DFT results

hydroxylated α-Al2O3(0001), with 15.3 bridging OH per nm², reaction O-H* + MgCp2 → O-Mg(C5H5)* + CpH (first ligand exchange), 1.37 nm² cell by RPBE//r2SCAN+rVV10 (remark: not checked against measurements) -> adsorption energy before reaction (negative if bound) 0.43 eV, reaction energy (from the separated reactants to the separated products) 0.09 eV, reaction energy (from the separated reactants to the separated products, at the best site found) -0.65 eV, reaction energy (from the separated reactants to the adsorbed products, before desorption) 0.32 eV, desorption energy of the gaseous product -0.24 eV
Si0.5Ge0.5(100) 2×1 with a single H bonded to each dimer atom, etch step (*Ge)2(*SiH)GeH + CH3(g) → (*Ge)2(*SiH)Ge• + CH4(g) (CH3• taking H), surface area of 1.22 nm² per cell by HSE06-D3(BJ)//r2SCAN+rVV10 with a CCSD(T) cluster correction (remark: not checked against measurements; one random arrangement of the alloy) -> adsorption energy before reaction (negative if bound) -0.09 eV, reaction energy (from the separated reactants to the separated products) -1.53 eV, reaction energy (from the separated reactants to the adsorbed products, before desorption) -1.69 eV, desorption energy of the gaseous product 0.16 eV
HfO2(-111) (monoclinic phase, bare surface), etch step COF2(g) → COF (on 1 Hf and 1 O) + F (on 1 Hf) (COF2 breaking its C-F bond), surface area of 1.31 nm² per cell by HSE06-D3(BJ)//r2SCAN+rVV10 (remark: not checked against measurements) -> adsorption energy before reaction (negative if bound) -0.70 eV, reaction energy (from the separated reactants to the product) -3.00 eV
clean Si(001)-2×1, reaction Si3H8(g) → SiH(SiH3)2* + H* (dissociative adsorption) at the two atoms of one dimer (bare Si and bare Si), 2.36 nm² cell by HSE06-D3(BJ)//r2SCAN+rVV10 (remark: not checked against measurements) -> adsorption energy before reaction (negative if bound) -1.05 eV, reaction energy (from the separated reactants to the product) -2.92 eV
ZrF4 (β polymorph), (100) surface, ligand transfer F* + Sn(acac)2 → acac* + SnF(acac), which hands acac to a top Zr atom (originally bonded to 6 F), surface area of 1.54 nm² per cell by RPBE//r2SCAN+rVV10 (remark: not checked against measurements) -> adsorption energy before reaction (negative if bound) 0.00 eV, reaction energy (from the separated reactants to the separated products) -0.48 eV, reaction energy (from the separated reactants to the adsorbed products, before desorption) -0.33 eV, desorption energy of the gaseous product -0.15 eV, reaction energy (from the separated reactants to the separated products, in the surface's lowest form found) -0.54 eV
β-Si3N4(0001) with 6.0 NH2 and 6.0 NH per nm², reaction N-SiH2(NHtBu)* + NH3 → N-SiH2(NH2)* + tBuNH2 (co-reactant's ligand exchange; following N-H* + SiH2(NHtBu)2 → N-SiH2(NHtBu)* + tBuNH2; the grafted Si is bonded to one NH of the surface), 1.50 nm² cell by HSE06-D3(BJ)//r2SCAN+rVV10 (remark: not checked against measurements) -> adsorption energy before reaction (negative if bound) -0.38 eV, reaction energy (from the separated reactants to the separated products) 0.11 eV, reaction energy (from the separated reactants to the adsorbed products, before desorption) -0.47 eV, desorption energy of the gaseous product 0.58 eV
amorphous SiO2 surface with 4.1 OH nm⁻², etch step (*O)Si(OH)3 + H2O(g) → *OH + Si(OH)4(g) (H2O breaking the last Si-O back bond, with a neighbouring group of the surface as the proton's relay; once the site has reacted with 1 H2O), site with one Si atom initially bonded to four O atoms (1.61, 1.62, 1.63, 1.64 Å), 1.45 nm² surface cell by HSE06-D3(BJ)//r2SCAN+rVV10 (remark: not checked against measurements; one patch of a glass that a learned potential made; one site of one small amorphous model; the surface is metastable, as it has a lower form) -> adsorption energy before reaction (negative if bound) -0.59 eV, reaction energy (from the separated reactants to the separated products) 0.85 eV, reaction energy (from the separated reactants to the separated products, at the best site found) 0.77 eV, reaction energy (from the separated reactants to the adsorbed products, before desorption) -0.47 eV, desorption energy of the gaseous product 1.32 eV
clean Ge(001)-2×1, strained by −1.5% in its plane, reaction Si2H6(g) → Si2H5* + H* (dissociative adsorption) at the two atoms of one dimer (bare Ge and bare Ge), 2.48 nm² cell by r2SCAN+rVV10 (remark: not checked against measurements) -> adsorption energy before reaction (negative if bound) -0.53 eV, reaction energy (from the separated reactants to the product) -1.78 eV
MgCl2(10-14) surface, ligand transfer Cl* + Hhfac → hfac* + HCl, which hands hfac to a top Mg atom (originally bonded to 5 Cl), surface area of 1.56 nm² per cell by rev-vdW-DF2//r2SCAN+rVV10 (remark: not checked against measurements) -> adsorption energy before reaction (negative if bound) -0.68 eV, reaction energy (from the separated reactants to the separated products) 0.08 eV, reaction energy (from the separated reactants to the adsorbed products, before desorption) -0.10 eV, desorption energy of the gaseous product 0.18 eV
otherwise H-saturated Si(001)(2×1), reaction Si2H6(g) → SiH3* + SiH3* (dissociative adsorption; SiH3 goes to the Si atom and SiH3 to the C atom) at the two atoms of one dimer (bare Si and bare C), A = 2.36 nm² per surface cell by ωB97M-V//r2SCAN+rVV10 (remark: not checked against measurements) -> adsorption energy before reaction (negative if bound) -0.63 eV, reaction energy (from the separated reactants to the product) -2.87 eV
clean anatase TiO2(101) surface, etch step ClF3(g) → ClF2 (on 1 O) + F (on 1 Ti) (ClF3 breaking its Cl-F bond), simulation cell of 1.16 nm² by RPBE//r2SCAN+rVV10 (remark: not checked against measurements) -> adsorption energy before reaction (negative if bound) -0.23 eV, reaction energy (from the separated reactants to the product) -0.45 eV
bare (10-10) surface of wurtzite ZnO, ligand transfer O* + Hhfac → O-H* + hfac*, which hands hfac to a top Zn atom (originally bonded to 3 O), surface area of 1.34 nm² per cell by ωB97M-V//r2SCAN+rVV10 (remark: not checked against measurements) -> adsorption energy before reaction (negative if bound) -1.32 eV, reaction energy (from the separated reactants to the product) -2.53 eV, reaction energy (from the separated reactants to the product, in the surface's lowest form found) -2.72 eV